Relaxed structures from a DFT study of a neutral P atom on C's site in H-covered diamond(110)

They can include metastable forms and reference structures, such as a clean host or a free molecule. Learned potentials proposed many of the starting structures, and made any amorphous part.

A slab (C191H48P, net moment 1 μB), relaxed in r2SCAN+rVV10 with the first 48 atoms held:
240
Lattice="10.0618 0 0 0 10.6722 0 0 0 22.5" pbc="T T F"
H 0 0.266 6
H 2.515 0.266 6
H 5.031 0.266 6
H 7.546 0.266 6
H 1.258 2.402 6
H 3.773 2.402 6
H 6.289 2.402 6
H 8.804 2.402 6
H 0 3.823 6
H 2.515 3.823 6
H 5.031 3.823 6
H 7.546 3.823 6
H 1.258 5.96 6
H 3.773 5.96 6
H 6.289 5.96 6
H 8.804 5.96 6
H 0 7.381 6
H 2.515 7.381 6
H 5.031 7.381 6
H 7.546 7.381 6
H 1.258 9.517 6
H 3.773 9.517 6
H 6.289 9.517 6
H 8.804 9.517 6
C 0 0.889 6.882
C 2.515 0.889 6.882
C 5.031 0.889 6.882
C 7.546 0.889 6.882
C 1.258 1.779 6.882
C 3.773 1.779 6.882
C 6.289 1.779 6.882
C 8.804 1.779 6.882
C 0 4.447 6.882
C 2.515 4.447 6.882
C 5.031 4.447 6.882
C 7.546 4.447 6.882
C 1.258 5.336 6.882
C 3.773 5.336 6.882
C 6.289 5.336 6.882
C 8.804 5.336 6.882
C 0 8.004 6.882
C 2.515 8.004 6.882
C 5.031 8.004 6.882
C 7.546 8.004 6.882
C 1.258 8.893 6.882
C 3.773 8.893 6.882
C 6.289 8.893 6.882
C 8.804 8.893 6.882
C 1.255 2.667 8.129
C 3.766 2.667 8.127
C 6.296 2.667 8.127
C 8.807 2.667 8.129
C 0 3.556 8.129
C 2.511 3.555 8.128
C 5.031 3.555 8.099
C 7.551 3.555 8.128
C 1.256 6.228 8.128
C 3.761 6.245 8.12
C 6.3 6.245 8.12
C 8.806 6.228 8.128
C 0 7.114 8.129
C 2.51 7.121 8.126
C 5.031 7.121 8.129
C 7.552 7.121 8.126
C 1.255 9.779 8.127
C 3.771 9.781 8.129
C 6.29 9.781 8.129
C 8.807 9.779 8.127
C 0 10.668 8.128
C 2.509 10.661 8.125
C 5.031 10.665 8.128
C 7.553 10.661 8.125
C 5.031 4.532 9.28
C 0 0.883 9.391
C 2.501 0.867 9.383
C 5.031 0.874 9.393
C 7.561 0.867 9.383
C 3.749 1.745 9.376
C 6.313 1.745 9.376
C 1.252 1.774 9.39
C 8.81 1.774 9.39
C 0 4.445 9.392
C 2.506 4.447 9.388
C 7.555 4.447 9.388
C 1.254 5.339 9.392
C 8.808 5.339 9.392
C 3.752 5.368 9.374
C 6.309 5.368 9.374
C 0 8.001 9.393
C 2.513 8.005 9.393
C 5.031 8.006 9.393
C 7.549 8.005 9.393
C 1.255 8.892 9.393
C 3.772 8.893 9.393
C 6.29 8.893 9.393
C 8.806 8.892 9.393
C 3.652 2.578 10.659
C 6.41 2.578 10.659
C 1.238 2.663 10.657
C 8.824 2.663 10.657
C 0 3.556 10.656
C 2.474 3.554 10.658
P 5.031 3.557 10.663
C 7.588 3.554 10.658
C 1.257 6.225 10.657
C 3.771 6.237 10.659
C 6.291 6.237 10.659
C 8.805 6.225 10.657
C 0 7.114 10.656
C 2.511 7.12 10.657
C 5.031 7.122 10.658
C 7.55 7.119 10.657
C 1.255 9.777 10.656
C 3.771 9.777 10.657
C 6.291 9.777 10.657
C 8.807 9.776 10.656
C 0 10.669 10.656
C 2.51 10.662 10.657
C 5.031 10.664 10.657
C 7.552 10.662 10.657
C 0 0.883 11.921
C 2.501 0.867 11.931
C 5.031 0.874 11.921
C 7.561 0.867 11.931
C 3.749 1.745 11.941
C 6.313 1.745 11.941
C 1.252 1.773 11.923
C 8.81 1.773 11.923
C 0 4.445 11.92
C 2.507 4.447 11.928
C 7.555 4.447 11.928
C 1.254 5.339 11.921
C 8.808 5.339 11.921
C 3.752 5.368 11.946
C 6.31 5.368 11.946
C 0 8.001 11.919
C 2.513 8.005 11.921
C 5.031 8.006 11.922
C 7.549 8.005 11.921
C 1.255 8.891 11.92
C 3.772 8.893 11.92
C 6.29 8.893 11.92
C 8.807 8.891 11.92
C 5.031 4.533 12.048
C 1.255 2.664 13.182
C 3.765 2.665 13.193
C 6.296 2.665 13.193
C 8.807 2.664 13.182
C 0 3.558 13.181
C 2.511 3.558 13.187
C 5.031 3.56 13.232
C 7.551 3.558 13.187
C 1.256 6.226 13.183
C 3.761 6.244 13.198
C 6.301 6.244 13.198
C 8.806 6.226 13.183
C 0 7.116 13.182
C 2.509 7.125 13.189
C 5.031 7.124 13.187
C 7.553 7.125 13.189
C 1.254 9.776 13.184
C 3.771 9.778 13.182
C 6.291 9.778 13.182
C 8.808 9.776 13.184
C 0 10.669 13.182
C 2.508 10.662 13.187
C 5.031 10.667 13.184
C 7.554 10.662 13.187
C 0 0.89 14.443
C 2.512 0.889 14.446
C 5.031 0.89 14.445
C 7.55 0.888 14.446
C 1.256 1.774 14.444
C 8.806 1.774 14.444
C 0 4.449 14.444
C 2.513 4.45 14.449
C 7.549 4.45 14.449
C 1.256 5.334 14.445
C 8.805 5.334 14.445
C 0 8.005 14.446
C 2.511 8.011 14.449
C 5.031 8.011 14.448
C 7.551 8.011 14.449
C 1.254 8.89 14.447
C 3.772 8.892 14.446
C 6.29 8.892 14.446
C 8.808 8.89 14.447
C 3.771 1.772 14.451
C 6.291 1.772 14.451
C 5.031 4.452 14.481
C 3.769 5.337 14.458
C 6.293 5.337 14.458
C 1.256 2.684 15.676
C 3.77 2.683 15.685
C 6.292 2.683 15.685
C 8.806 2.684 15.676
C 0 3.539 15.675
C 2.513 3.538 15.679
C 5.031 3.536 15.704
C 7.549 3.538 15.68
C 1.257 6.243 15.677
C 3.77 6.249 15.685
C 6.291 6.249 15.685
C 8.805 6.243 15.677
C 0 7.096 15.677
C 2.512 7.101 15.68
C 5.031 7.101 15.681
C 7.55 7.101 15.68
C 1.255 9.801 15.678
C 3.772 9.802 15.677
C 6.29 9.802 15.677
C 8.807 9.801 15.678
C 0 10.656 15.677
C 2.513 10.653 15.679
C 5.031 10.654 15.677
C 7.549 10.653 15.678
H 0 0.578 16.593
H 2.512 0.574 16.596
H 5.031 0.577 16.593
H 7.549 0.574 16.595
H 1.254 2.091 16.593
H 3.761 2.085 16.599
H 6.3 2.085 16.599
H 8.808 2.091 16.592
H 0 4.133 16.592
H 2.511 4.132 16.596
H 5.031 4.115 16.63
H 7.551 4.132 16.597
H 1.257 5.649 16.594
H 8.805 5.649 16.594
H 3.771 5.657 16.604
H 6.291 5.657 16.604
H 0 7.69 16.594
H 2.507 7.694 16.597
H 5.031 7.697 16.596
H 7.555 7.694 16.597
H 1.254 9.208 16.595
H 3.773 9.208 16.594
H 6.289 9.208 16.594
H 8.808 9.208 16.595

A slab (C191H47P), relaxed in r2SCAN+rVV10 with the first 48 atoms held:
239
Lattice="10.0618 0 0 0 10.6722 0 0 0 22.5" pbc="T T F"
H 0 0.266 6
H 2.515 0.266 6
H 5.031 0.266 6
H 7.546 0.266 6
H 1.258 2.402 6
H 3.773 2.402 6
H 6.289 2.402 6
H 8.804 2.402 6
H 0 3.823 6
H 2.515 3.823 6
H 5.031 3.823 6
H 7.546 3.823 6
H 1.258 5.96 6
H 3.773 5.96 6
H 6.289 5.96 6
H 8.804 5.96 6
H 0 7.381 6
H 2.515 7.381 6
H 5.031 7.381 6
H 7.546 7.381 6
H 1.258 9.517 6
H 3.773 9.517 6
H 6.289 9.517 6
H 8.804 9.517 6
C 0 0.889 6.882
C 2.515 0.889 6.882
C 5.031 0.889 6.882
C 7.546 0.889 6.882
C 1.258 1.779 6.882
C 3.773 1.779 6.882
C 6.289 1.779 6.882
C 8.804 1.779 6.882
C 0 4.447 6.882
C 2.515 4.447 6.882
C 5.031 4.447 6.882
C 7.546 4.447 6.882
C 1.258 5.336 6.882
C 3.773 5.336 6.882
C 6.289 5.336 6.882
C 8.804 5.336 6.882
C 0 8.004 6.882
C 2.515 8.004 6.882
C 5.031 8.004 6.882
C 7.546 8.004 6.882
C 1.258 8.893 6.882
C 3.773 8.893 6.882
C 6.289 8.893 6.882
C 8.804 8.893 6.882
C 1.258 2.67 8.125
C 3.773 2.67 8.127
C 6.288 2.67 8.127
C 8.804 2.67 8.125
C 0 3.556 8.125
C 2.516 3.555 8.126
C 5.031 3.555 8.128
C 7.546 3.555 8.126
C 1.258 6.227 8.125
C 3.774 6.227 8.126
C 6.288 6.227 8.126
C 8.804 6.227 8.125
C 0 7.113 8.125
C 2.516 7.113 8.125
C 5.031 7.113 8.125
C 7.546 7.113 8.125
C 1.258 9.785 8.125
C 3.773 9.785 8.125
C 6.288 9.785 8.125
C 8.804 9.785 8.125
C 0 10.671 8.124
C 2.516 10.671 8.125
C 5.031 10.671 8.126
C 7.546 10.671 8.125
C 0 0.89 9.382
C 2.516 0.89 9.384
C 5.031 0.89 9.386
C 7.546 0.89 9.384
C 1.258 1.779 9.383
C 3.774 1.779 9.387
C 6.288 1.779 9.387
C 8.804 1.779 9.383
C 0 4.446 9.383
C 2.516 4.446 9.384
C 5.031 4.446 9.388
C 7.546 4.446 9.384
C 1.258 5.336 9.383
C 3.774 5.336 9.385
C 6.288 5.336 9.385
C 8.804 5.336 9.383
C 0 8.004 9.382
C 2.516 8.004 9.383
C 5.031 8.004 9.384
C 7.546 8.004 9.383
C 1.258 8.894 9.382
C 3.774 8.894 9.384
C 6.288 8.894 9.384
C 8.804 8.894 9.382
C 0 0 10.638
C 2.516 0.001 10.641
C 5.031 0.002 10.644
C 7.546 0.001 10.641
C 1.258 2.668 10.64
C 3.774 2.669 10.648
C 6.288 2.669 10.648
C 8.804 2.668 10.64
C 0 3.557 10.639
C 2.516 3.557 10.643
C 7.546 3.557 10.643
C 1.258 6.224 10.64
C 3.774 6.224 10.642
C 6.288 6.224 10.642
C 8.803 6.224 10.64
C 0 7.113 10.638
C 2.516 7.114 10.64
C 5.031 7.114 10.641
C 7.546 7.114 10.64
C 1.258 9.783 10.638
C 3.774 9.784 10.641
C 6.288 9.784 10.641
C 8.804 9.783 10.638
C 5.031 3.557 10.651
C 0 0.889 11.895
C 2.516 0.89 11.9
C 5.031 0.892 11.906
C 7.546 0.89 11.9
C 1.258 1.779 11.896
C 3.774 1.781 11.91
C 6.288 1.781 11.91
C 8.804 1.779 11.896
C 0 4.446 11.896
C 2.516 4.446 11.901
C 5.031 4.447 11.914
C 7.546 4.446 11.901
C 1.258 5.335 11.897
C 3.773 5.336 11.902
C 6.289 5.336 11.902
C 8.804 5.335 11.897
C 0 8.002 11.893
C 2.515 8.005 11.895
C 5.031 8.005 11.898
C 7.547 8.005 11.895
C 1.257 8.892 11.893
C 3.774 8.895 11.898
C 6.288 8.895 11.898
C 8.805 8.892 11.893
C 1.256 9.778 13.148
C 8.806 9.778 13.148
C 0 10.668 13.148
C 5.031 0.004 13.162
C 1.256 2.665 13.153
C 3.771 2.669 13.178
C 6.29 2.669 13.178
C 8.806 2.665 13.154
C 0 3.558 13.152
C 2.514 3.558 13.162
C 5.031 3.558 13.192
C 7.548 3.558 13.162
C 1.258 6.225 13.152
C 3.769 6.23 13.154
C 6.293 6.23 13.154
C 8.804 6.225 13.152
C 0 7.113 13.15
C 2.514 7.119 13.151
C 5.031 7.118 13.156
C 7.548 7.119 13.151
C 3.773 9.783 13.157
C 6.289 9.783 13.157
C 2.512 10.668 13.153
C 7.55 10.668 13.153
C 0 0.883 14.407
C 2.506 0.878 14.413
C 5.031 0.894 14.433
C 7.556 0.878 14.413
C 1.25 1.768 14.409
C 3.76 1.766 14.433
C 6.302 1.766 14.433
C 8.812 1.768 14.409
C 2.51 4.448 14.42
C 7.552 4.448 14.42
C 0 4.454 14.409
C 5.031 4.493 14.434
C 1.257 5.336 14.414
C 8.805 5.336 14.414
C 3.765 5.35 14.418
C 6.297 5.35 14.418
C 0 8.003 14.407
C 2.513 8.01 14.41
C 5.031 8.01 14.415
C 7.549 8.01 14.41
C 1.254 8.886 14.406
C 3.773 8.892 14.415
C 6.289 8.892 14.415
C 8.808 8.886 14.406
C 1.227 2.682 15.634
C 8.835 2.682 15.634
C 0 3.541 15.632
C 1.256 6.248 15.644
C 8.806 6.248 15.644
C 3.763 6.261 15.647
C 6.299 6.261 15.647
C 0 7.098 15.641
C 2.509 7.108 15.643
C 5.031 7.105 15.648
C 7.553 7.108 15.643
C 1.252 9.787 15.637
C 8.81 9.787 15.637
C 0 10.644 15.638
C 2.504 10.636 15.643
C 7.558 10.636 15.643
C 3.65 2.6 15.711
C 6.412 2.6 15.711
C 2.463 3.529 15.652
C 7.599 3.529 15.652
C 3.771 9.797 15.65
C 6.291 9.797 15.65
C 5.031 10.652 15.658
P 5.031 3.646 16.094
H 2.479 0.546 16.566
H 7.583 0.546 16.566
H 0 0.565 16.556
H 5.031 0.578 16.575
H 3.512 1.957 16.578
H 6.549 1.957 16.578
H 1.223 2.09 16.553
H 8.839 2.09 16.553
H 0 4.132 16.552
H 2.453 4.124 16.569
H 7.609 4.124 16.569
H 1.258 5.655 16.562
H 3.765 5.66 16.558
H 6.297 5.66 16.558
H 8.804 5.655 16.562
H 0 7.696 16.555
H 2.503 7.706 16.558
H 5.031 7.701 16.563
H 7.559 7.706 16.558
H 1.247 9.189 16.551
H 3.77 9.196 16.563
H 6.292 9.196 16.563
H 8.815 9.189 16.551
